Within rev-vdW-DF2, the reaction CH3CHCH2* → CH2CHCH2* + H* on Ir(211) is found to have a stretched C-H bond length in the TS geometry (bond breaking) of 1.38 Å, a modulus of the imaginary harmonic frequency of the transition structure on a rigid slab of 544 1/cm, a q_Bader(ads) at the TS of 0.01 e and a change in forward activation energy on including zero-point energy of -0.10 eV.
Within rev-vdW-DF2, CCHCH2CHCCH2CH2CHO(ads) → CCHCH2CCCH2CH2CHO(ads) + H(ads) on the Ru(0001) surface is found to have a stretched C-H bond length in the TS geometry (bond breaking) of 1.44 Å, a modulus of the imaginary harmonic frequency of the transition structure on a rigid slab of 661 1/cm, a q_Bader(ads) at the TS of -1.43 e and a change in forward activation energy on including zero-point energy of -0.07 eV.
the reaction Co(Cp)* → Co(cyclo[CCHCHCHCH])* + H* on Co(0001) was studied in rev-vdW-DF2, where its stretched C-H bond length in the TS geometry (bond breaking) equals 1.68 Å, its modulus of the imaginary harmonic frequency of the transition structure on a rigid slab equals 836 1/cm, its q_Bader(ads) at the TS equals -0.42 e and its change in forward activation energy on including zero-point energy equals -0.25 eV.
*CH3CH(CH3)NCCHN → *CH3C(CH3)NCCHN + *H on the Co/Si-terminated CoSi(100) facet was studied in rev-vdW-DF2, where its stretched C-H bond length in the TS geometry (bond breaking) equals 1.68 Å, its modulus of the imaginary harmonic frequency of the transition structure on a rigid slab equals 632 1/cm, its q_Bader(ads) at the TS equals -2.02 e and its change in forward activation energy on including zero-point energy equals -0.17 eV.